Within TASK, an O vacancy near the interface of HfO2/SiO2 on Si(001) (4.6 Å into the amorphous HfO2 from interface 3, the second interface of SiO2 with HfO2, at a site bonded to 3 Hf) (remark: one site in one model; a metastable level in HSE06; includes a wider rearrangement of the stack; not converged with the cell's size; a lower structure may be missing; the same calculation in HSE06 missed its lab check) is found to have a transition level above valence band of Si (+2/+1) of 0.64 eV.

A surface Ir atom (bonded to O and 9 Ir, and to Br of the adsorbate; 1.1 Å below the adsorbate-free surface's top heavy atom; one of 3 alike) beside reacted SiBr4 (split into Br2Si (on Ir and O) and 2 × Br (on Ir)) on (2×2) phase of fcc-site O on Ir(111) at 1/4 ML coverage (0.98 nm⁻² coverage) was studied in RPBE ΔSCF on r2SCAN+rVV10 geometries (remark: its lab check passed, but had no case like this; other products may be lower), where its core-level Ir 4f7/2 binding energy (from the Fermi level, calibrated to one measured line) equals 60.68 eV and its core-level Ir 4f7/2 binding-energy shift (relative to the substrate's own line) equals -0.13 eV.

Within optB86b-vdW on r2SCAN geometries, Re diffusion by exchange with a vacancy in tetragonal tungsten silicide (WSi₂) (I4/mmm) (on the W sublattice, in a pair with one W vacancy) (remark: not checked against measurements; a structure wasn't relaxed in its final electronic state; an upper bound; activation energies built on it missed their lab check) is found to have a migration barrier (within the (001) plane) of 6.60 eV, a upper bound on the migration barrier (in all three dimensions) of 9.26 eV and a top of the highest hop in which the guest moves (above the lowest guest-vacancy pair) of 6.22 eV.

an Si2=N• dangling bond near the Si₃N₄/polar GaN interfaces (GaN(0001̄)/a-Si₃N₄, N face, interface 2, distance 2.5 Å into a-Si₃N₄) was studied in hybrid DFT (HSE06) (remark: one site in one model; shallow levels aren't counted), where its stable charge with the Fermi level at the VBM of GaN equals 1 e and its stable charge with the Fermi level at the CBM of GaN equals -1 e.

H loss from adsorbed CH₃CH₂OH to give CH₃CH₂O* and H* on Mo(110) after preadsorption of 2.3 C5H5 per nm² (slab area 1.75 × 10⁻¹⁴ cm² per cell) was studied in harmonic transition-state theory on r2SCAN+rVV10//rev-vdW-DF2 (remark: the same calculation in rev-vdW-DF2 missed its lab check on clean surfaces' barriers), where its log10 of the forward rate constant in s⁻¹ (200 °C) equals 11.4, its log10 of the forward rate constant in s⁻¹ (300 °C) equals 11.7, its log10 of the forward rate constant in s⁻¹ (400 °C) equals 11.9 and its log10 of the backward rate constant in s⁻¹ (300 °C, per site at unit coverages) equals -3.9.

Within PBEsol on HSE06 geometries, a complex of Ga at the Al position and Ca at the Al position in aluminum nitride (AlN) (charge +1, spin 1, about C1 symmetry, nucleus: N with 2 Al at 1.90 to 1.93 Å, 1 Ga at 1.95 Å and 1 Ca at 2.22 Å, with the most spin) is found to have an isotropic ¹⁴N hyperfine coupling a of 7.53 MHz, an axial ¹⁴N hyperfine coupling b (A∥ = a + 2b) of 12.6 MHz, a quadrupole coupling eQVzz/h of ¹⁴N of 2.85 MHz and a net spin on the atom (in its Voronoi cell) of 0.535 electrons.

Within r2SCAN with a full core hole, an O atom (of a hydroxyl; neighbours Zn at 1.90 Å (which has 4 O), Zn at 2.06 Å (4 O), In at 2.32 Å (6 O); H at 1.008 Å; 1.01 Å from the defect) at interstitial H (charge +1; as a hydroxyl; nearest metals Zn at 2.4 Å, Zn at 2.6 Å, Zn at 2.8 Å, Ga at 2.9 Å and In at 3.0 Å) in a-InGaZnO (In:Ga:Zn = 1:1:2) (broadened by 1 eV, energy scale aligned to the experimental peak of ZnO) (remark: not checked against measurements; a learned potential made the glass; includes a lasting rearrangement of the glass) is found to have a peak cross-section of the O K-edge absorption (1st of 4 peaks) of 1.04 Mb, a peak cross-section of the O K-edge absorption (2nd of 4 peaks) of 1.44 Mb, a peak cross-section of the O K-edge absorption (3rd of 4 peaks) of 0.59 Mb and a peak cross-section of the O K-edge absorption (4th of 4 peaks) of 0.44 Mb.

the reaction Rh(C2H4)2(acac)* + O* → Rh(C2H4)2* + CH3C(O)2CHC(CH3)O* on Rh(211) precovered with 7.9 O per nm² (1.78 nm² cell, acac: acetylacetonate) was studied in rev-vdW-DF2 (remark: this method missed its lab check on clean surfaces' barriers; the barrier may be too high, as the path starts above the reactants' lowest state; only an estimate, as no saddle converged; it binds differently on the clean surface; the clean surface's cell may differ in width; the clean surface's value is doubtful), where its energy of the transition state less that on the clean surface, both relative to the gas equals 4.32 eV.

Within r2SCAN+rVV10//rev-vdW-DF2, the reaction NH* + O* → OH* + N* on Al-terminated NiAl(100) (remark: the same calculation in rev-vdW-DF2 missed its lab check) is found to have an activation barrier from the separately adsorbed reactants of 1.12 eV.

Within PBE0-D3(BJ)/SMD//B3LYP-D4, the aqueous cleavage of the Si-Si bond of Si(SiH3)3-SiH3 (a cluster model of silicon) by acid hydrolysis with H3O⁺ (3 further explicit waters, etchant at 1 mol/L, dissociative path) (remark: this method missed its lab check; the change with temperature is unreliable; probably too high, as the hydronium must stay beside the bond) is found to have a log10 of the Eyring rate per bond in s⁻¹ (80 °C, 1 mol/L of etchant) of -19.3 and a log10 of the Eyring rate per bond in s⁻¹ (160 °C, 1 mol/L of etchant) of -14.9.

Within LAK on r2SCAN geometries, an In atom (bonded to 5 O at 2.08 to 2.23 Å) in amorphous In-Zn oxide (In:Zn = 1:1) (defect-free, quenched sample 5) (remark: such values missed their lab check, which had only other elements; a learned potential made the glass; the sign means little, as η is near 1) is found to have a quadrupole coupling C_Q of ¹¹⁵In of 92 MHz.

Within LAK on r2SCAN geometries, a Ga atom (bonded to 4 O; 3.21 Å from the defect) at interstitial H (charge -1; as H on metal; nearest metals Zn at 1.6 Å, Ga at 1.9 Å, Ga at 3.0 Å, Ga at 3.1 Å and Ga at 3.2 Å) in a-InGaZnO (In:Ga:Zn = 1:2:1) (remark: such values missed their lab check; a learned potential made the glass; usually not the lowest form at this charge) is found to have a quadrupole coupling C_Q of ⁷¹Ga of -10.1 MHz.

H_i in the interface region of Al₂O₃ on As-terminated GaAs(001) (7.3 Å into the GaAs from interface 2, the lower As-terminated (001) face of GaAs against Al2O3, bonded to 1 As + 1 Ga at charge +1, bonded to 1 Ga at charge -1) was studied in hybrid DFT (HSE06) (remark: one site in one model; a metastable level; this method missed its lab check), where its transition level above valence band of GaAs (+1/0) equals 1.10 eV, its transition level below conduction band of GaAs (+1/0) equals 0.15 eV, its transition level above valence band of amorphous Al2O3 (+1/0) equals 4.79 eV and its transition level below conduction band of amorphous Al2O3 (+1/0) equals 0.64 eV.

peracetic acid/HF-mediated oxidation of the Ge-Ge bond of Ge(OH)₃-GeH₃ (cluster model for Ge) in water (alternative pathway (not the lowest found), stepwise oxidation, +3 explicit H2O, 1 M etchant preassociated) was studied in PBE0-D3(BJ)/SMD//B3LYP-D4 (remark: this method missed its lab check; ωB97M-V's barriers for Ge and SiGe are far above those from measured etch rates), where its Gibbs energy barrier at 25 °C (largest rise from the reactants or any minimum reached first) equals 86.7 kJ/mol.

Within DFT (r2SCAN), an O atom (bonded to 2 Ga and 1 Zn; 3.11 Å from the defect) at interstitial H (charge +1; as a hydroxyl; nearest metals Ga at 2.3 Å, Ga at 2.4 Å, Ga at 2.7 Å, Ga at 2.9 Å and Ga at 3.1 Å) in amorphous GaZnO_x (Ga/Zn = 5/1) (remark: not checked against measurements; a learned potential made the glass; without the cell's charged background, about 0.2 eV higher per unit of positive charge; with the core hole its sign may differ) is found to have an initial-state O 1s binding-energy shift (relative to its element's mean in the defect-free film) of -0.41 eV and an initial-state O 1s binding-energy shift (relative to the same atom without the defect) of -0.16 eV.

An In atom (bonded to 5 O; to 4 O without the defect; 3.18 Å from the defect) at an O vacancy (charge +2; the missing O was bonded to 3 In; nearest metals In at 2.3 Å, In at 2.5 Å, In at 3.2 Å, In at 3.6 Å and In at 3.7 Å) in amorphous InZnO_x (In/Zn = 5/1) was studied in DFT (r2SCAN) (remark: such values missed their lab check, which had only other elements; a learned potential made the glass; includes a lasting rearrangement of the glass), where its quadrupole coupling C_Q of ¹¹⁵In equals -252 MHz and its field-gradient asymmetry η equals 0.53.

Within r2SCAN+rVV10, the reaction N-H* + SiH2(NEt2)2 → N-SiH2(NEt2)* + HNEt2 (first ligand exchange) on TiN(111), with a full layer of NH in the places of the next N (0.93 nm² cell) (remark: not checked against measurements) is found to have an adsorption energy before reaction (negative if bound) of -0.84 eV, a reaction energy (from the separated reactants to the separated products) of 0.41 eV and a reaction energy (from the separated reactants to the separated products, at the best site found) of -0.82 eV.

Within rev-vdW-DF2, CH3OH adsorbed on Mo/Si-terminated tetragonal MoSi2(110) is found to have a shortest bond from adsorbate O to surface Mo of 2.32 Å, a C-H bond length within the adsorbate of 1.10 Å, a C-O bond length within the adsorbate of 1.45 Å and a O-H bond length within the adsorbate of 0.98 Å.

Within DFT (r2SCAN), a single interstitial Ti atom in a-In₂O₃ (in the +4 charge state, mean over the most stable site of each cell) (remark: a learned potential made the glass) is found to have a Bader charge of Ti of 2.29 e and a net spin moment of 0.0 μB.

an As vacancy with added NH near the interface of Al2O3 on cation-terminated In0.5Ga0.5As(001) (2.0 Å into the In0.5Ga0.5As from interface 1, the upper cation-terminated (001) face of In0.5Ga0.5As against Al2O3) was studied in hybrid DFT (HSE06) (remark: one site in one model), where its net spin moment (charge state +1) equals 0.00 μB.

Within DFT (r2SCAN), Sn on Ag's site next to a vacancy of Ag in Ag (Fm-3m) (in the lowest form on its migration path) (remark: a rival form or path lies close; the same calculation in PBEsol missed its lab check) is found to have a relaxation volume of 0.2 Å³.

Within HSE06 ΔSCF on r2SCAN geometries, C on O's site next to Si on Hf's site in HfZrO4 (Pc) (polar orthorhombic phase, Hf and Zr in alternate (001) planes, charge +2, on the O site with 2 Hf at 2.12 to 2.24 Å and 2 Zr at 2.15 to 2.26 Å, atom: C with 2 O at 1.45 to 1.50 Å, 1 Si at 1.87 Å and 2 Zr at 2.43 to 2.82 Å, part of the defect) (remark: such values missed their lab check) is found to have a core-level C 1s binding-energy shift (relative to C on O's site at charge -2) of 6.18 eV.

Within RPBE//rev-vdW-DF2, the elementary step SiH₂I₂* → SiHI₂* + H* on TaSi₂(101̄2) (Si termination) with CH₃ pre-adsorbed at 7.9 per nm² (slab area 1.53 × 10⁻¹⁴ cm² per cell) (remark: the layer has a lower arrangement that the search missed; the surface itself rearranges; the saddle is mainly another motion than the bond's breaking) is found to have an energy of the transition state relative to the gas-phase reactant of 1.74 eV.

SiH₃CH₃ on Co/Si-terminated CoSi(100) with 6.8 preadsorbed CH₃ per nm² (slab area 1.17 × 10⁻¹⁴ cm² per cell) was studied in RPBE//rev-vdW-DF2 (remark: the same calculation in rev-vdW-DF2 missed its lab check on clean surfaces), where its adsorption energy (negative if bound) equals 0.67 eV.

The etch step (*N)SiCl3 + HF(g) → *NH + SiCl3F(g) (HF breaking the last Si-N back bond; once the site has reacted with 2 HCl) on β-Si3N4(0001) with 6.0 Cl and 6.0 NH per nm² (1.50 nm² cell) was studied in RPBE//r2SCAN+rVV10 (remark: r2SCAN+rVV10 missed its lab check on barriers; a higher saddle may lie on the way; includes the strain of a crowded layer), where its activation barrier (from the adsorbed state) equals 0.82 eV, its transition-state energy (relative to the separated reactants) equals 0.98 eV, its reverse barrier (from the adsorbed products) equals 3.24 eV and its overall barrier (largest rise from any state to a later one, desorption included) equals 0.98 eV.

The reaction O-Ta(NMe2)4* + H2O → O-Ta(NMe2)3(OH)* + HNMe2 (co-reactant's ligand exchange; following O-H* + Ta(NMe2)5 → O-Ta(NMe2)4* + HNMe2; the grafted Ta is bonded to one O of the surface) on hydroxylated (0001) surface of hexagonal La₂O₃ with 10.0 OH groups per nm² (slab model with a 1.20 nm² lateral cell) was studied in RPBE//r2SCAN+rVV10 (remark: r2SCAN+rVV10 missed its lab check on barriers; a higher saddle may lie on the way; the barrier may be largely the molecule's release from another site), where its activation barrier (from the adsorbed state) equals 0.88 eV, its transition-state energy (relative to the separated reactants) equals 0.61 eV and its reverse barrier (from the adsorbed products) equals 1.24 eV.

a Si vacancy near the SiO₂/4H-SiC(112̄0) interface (6.8 Å inside the 4H-SiC as measured from interface 1, site with 4 bonds to C) was studied in HISS (remark: one site in one model; the defect moves or rebonds away from this site; the same calculation in HSE06 missed its lab check), where its transition level above valence band of 4H-SiC (+2/+1) equals 1.38 eV, its transition level above valence band of 4H-SiC (+1/0) equals 2.41 eV and its transition level above valence band of 4H-SiC (0/-1) equals 2.15 eV.

SiHF₂(ads) → SiF₂(ads) + H(ads) on clean Si-terminated ZrSi₂(021), axes c < a < b was studied in harmonic transition-state theory on rev-vdW-DF2 (remark: this method missed its lab check on barriers), where its log10 of the forward rate constant in s⁻¹ (200 °C) equals 7.1, its log10 of the forward rate constant in s⁻¹ (300 °C) equals 8.1, its log10 of the forward rate constant in s⁻¹ (400 °C) equals 8.8 and its log10 of the backward rate constant in s⁻¹ (300 °C, per site at unit coverages) equals 4.4.

Within binary-encounter-Bethe (BEB) theory on G0W0 levels//ωB97X-D3(BJ), gaseous n-C3F7I (name: heptafluoro-1-iodopropane) (remark: not checked against measurements) is found to have an electron-impact ionization rate coefficient (Maxwellian electrons, kT = 2 eV) of 2.3e-16 m³/s, an electron-impact ionization rate coefficient (Maxwellian electrons, kT = 3 eV) of 2e-15 m³/s, an electron-impact ionization rate coefficient (Maxwellian electrons, kT = 5 eV) of 1.5e-14 m³/s and an electron-impact ionization rate coefficient (Maxwellian electrons, kT = 10 eV) of 8.8e-14 m³/s.

Within HSE06 ΔSCF on r2SCAN+rVV10 geometries, a surface Hf atom (bonded to 5 O, and to O of the adsorbate; 1.1 Å below the adsorbate-free surface's top heavy atom) beside intact adsorbed CF3COOH on clean m-HfO₂(1̄11) (0.76 nm⁻² coverage) (remark: its lab check passed, but had no case like this; at best metastable, as a reacted form is lower; a bond of the surface opens; less sure for a transition metal in a compound) is found to have a core-level Hf 4f7/2 binding-energy shift (relative to the substrate's own line) of -0.02 eV.

WSe2 (P63/mmc) (2H polytype, in shear on (10-10) along [-12-10], other stresses relaxed) was studied in r2SCAN+rVV10, where its true shear stress (at 21% shear strain) equals 10.3 GPa and its true shear stress (at 24.5% shear strain) equals 9.95 GPa.

Within optB88-vdW//rev-vdW-DF2, the reaction Ni(Me-amd)2(g) + 1/3 Si3H8(g) → NiSi(s) + 2 CH3NC(CH3)NCH2(g) + 7/3 H2(g) (Me-amd: N,N'-dimethylacetamidinate) (remark: this method missed its lab check, putting depositions too far uphill) is found to have an electronic reaction energy of 0.74 eV, a reaction free energy with each gas at 1 bar (200 °C) of -1.45 eV, a reaction free energy with each gas at 1 bar (300 °C) of -1.83 eV and a reaction free energy with each gas at 1 bar (400 °C) of -2.22 eV.